Crystal, Space group, Theory, Resistivity–mean free path product along the worst axis [×10⁻¹⁶ Ω m²], Charge-current spin polarization P_j [%]
Sr6Al2Bi, Immm, DFT-r2SCAN, 102, 33